Task: estimate the r2SCAN+rVV10 result for Ag1 Te1 Y2 (Cmcm, No. 63).
Answer: colour CIELAB (L*) 64, colour CIELAB (a*) 14, colour CIELAB (b*) 10 and colour CIELAB (C*) 17

Task: estimate the r²SCAN result for Cu1 O7 P2 Zn1 (C2, No. 5).
Answer: distance to the next valence band of its spin 0.23 eV

Task: estimate the HSE result for C1 Lu2 O5 (Fmm2, No. 42).
Answer: calculated band gap 5.9 eV

Q: What does r²SCAN give for Ba2 Cu1 Pd6 Si1 (C2/m, No. 12)?
A: The resistivity times mean free path along worst axis is 30.2 ×10⁻¹⁶ Ω m².

Task: estimate the r2SCAN+rVV10 result for Bi2 Fr3 In1 (Ibam, No. 72).
Answer: mean Bader charge (Fr) 0.66 e, mean Bader charge (In) 0.28 e and mean Bader charge (Bi) -1.13 e

Task: estimate the r2SCAN+rVV10 result for C₁₃H₁₀N₂O₄ (Pc, No. 7).
Answer: mean Bader charge (C) 0.20 e, mean Bader charge (H) 0.19 e, mean Bader charge (O) -0.87 e and mean Bader charge (N) -0.50 e

Task: estimate the r2SCAN+rVV10 result for Cl4 Rb1 Sb1 (P2₁/c, No. 14).
Answer: energy above hull 5 meV/atom, cohesive energy 3.01 eV/atom, density 3.30 g/cm³ and formation energy with spin-orbit coupling -1.526 eV/atom

Task: estimate the r²SCAN result for H1 K1 O4 Ra1 Si1 (P2₁, No. 4).
Answer: energy of formation -2.5 eV/atom

Q: What does r2SCAN+rVV10 give for Br1 Cl1 Pb1 (R-3m, No. 166)?
A: The electrons per atom (filled shells, Pb 6s) is 2.0, the band centre from the valence band top (filled shells, Pb 6s) is -6.21 eV, the electrons per atom (filled shells, Pb 6p) is 1.3, the electrons per atom (filled shells, Br 4p) is 5.4, the band centre from the valence band top (filled shells, Br 4p) is -1.53 eV and the electrons per atom (filled shells, Cl 3p) is 5.5.

Q: What does r2SCAN shifted to the HSE06 gap give for Cs2HBO2 (Cmc21)?
A: The refractive index at 589 nm (along a) is 1.72, the refractive index at 589 nm (along b) is 1.69 and the refractive index at 589 nm (along c) is 1.69.

Q: What does r2SCAN+rVV10 shifted to the HSE06 gap give for C₁₈H₂₆Mo₄N₆O₁₄ (P-1, No. 2)?
A: The refractive index at long wavelengths is 1.87, the electronic permittivity is 3.49, the refractive index at 589 nm is 1.91, the birefringence at long wavelengths is 0.146, the birefringence at 589 nm is 0.155 and the Abbe number is 29.

Q: What does r²SCAN give for Cu4 K2 S9 Sc4 (C2/m, No. 12)?
A: The mean electron mass is 1.10 m_e.

Task: estimate the r²SCAN result for F8 Mg1 Y2 (C2/m, No. 12).
Answer: shear modulus 42.3 GPa, Young's modulus 111 GPa, Poisson ratio 0.31, density 4.14 g/cm³, hydrostatic bulk modulus 94.4 GPa and universal anisotropy index 3.4

Q: What does r²SCAN give for VPd14Zn (P4/mmm)?
A: The quadrupole coupling size (Zn) is 0.519 MHz and the highest NQR line (Zn) is 0.156 MHz.

Task: estimate the r²SCAN result for Ir1 Rh1 Sc2 (Fm-3m, No. 225) (remark: metallic, and in good metals electrons carry most of the heat).
Answer: electronic thermal conductivity by Wiedemann Franz at 300 K 160 W/(m K), bulk over shear modulus 2.40, longitudinal sound speed 5.17 km/s, transverse sound speed 2.67 km/s, mean sound speed 2.99 km/s, Debye temperature 349 K and minimum lattice thermal conductivity 0.90 W/(m K)

Q: What does r²SCAN give for Ba3CaGe2 (Ibam)?
A: The electrons per atom (filled shells, Ba 5p) is 6.0, the band centre from the valence band top (filled shells, Ba 5p) is -14.20 eV, the electrons per atom (filled shells, Ge 4s) is 1.7, the band centre from the valence band top (filled shells, Ge 4s) is -7.26 eV, the electrons per atom (filled shells, Ge 4p) is 4.4 and the band centre from the valence band top (filled shells, Ge 4p) is -1.04 eV.

Q: What does r²SCAN give for SrCa (Pmma)?
A: The net moment is 0.0 μB/atom.

Q: What does r2SCAN+U give for Cl6 Pb1 Tl1 U1 (P-31c, No. 163)?
A: The electrons per atom (filled shells, Tl 6s) is 2.0, the band centre from the valence band top (filled shells, Tl 6s) is -5.22 eV, the electrons per atom (filled shells, Tl 6p) is 0.6, the electrons per atom (filled shells, Pb 6s) is 2.0, the band centre from the valence band top (filled shells, Pb 6s) is -8.14 eV and the electrons per atom (filled shells, Pb 6p) is 1.2.

Q: What does r²SCAN give for As2 Ni1 Tm2 (P6₃/mmc, No. 194)?
A: The resistivity times mean free path along worst axis is 63.0 ×10⁻¹⁶ Ω m².

Task: estimate the r²SCAN result for Ga4 Y3 Zn2 (C2/m, No. 12).
Answer: electrons per atom (filled shells, Ga 4p) 2.6 and band centre from the Fermi level (filled shells, Ga 4p) -2.53 eV

Q: What does r²SCAN give for Au4 Ga1 La2 Si3 (P-4m2, No. 115)?
A: The energy of formation is -0.7 eV/atom.

Q: What does r2SCAN+rVV10 give for Cl5 F1 Rb2 Ti1 (I4mm, No. 107)?
A: The energy above hull is 17 meV/atom, the cohesive energy is 3.97 eV/atom and the density is 2.97 g/cm³.

Task: estimate the r²SCAN result for Ge1 Rh2 Y1 (I4/mmm, No. 139).
Answer: colour CIELAB (L*) 77, colour CIELAB (a*) 1, colour CIELAB (b*) 4 and colour CIELAB (C*) 4

Q: What does r²SCAN give for Cs(H3PO4)(H2PO4) (P21/c)?
A: The energy above hull is 0.0 meV/atom, the cohesive energy is 4.42 eV/atom and the density is 2.72 g/cm³.